crystal & symmetry & case & method & remark & ΔE$_{sub}$ [eV] \\
\hline
NbMoS2Se2 & Pm & As substituting for Se (site 4 of 4), 1 in 8 & HSE06+D3(BJ) & doubtful: this method may have relaxed the cell to another structure than the given one & 1.73 \\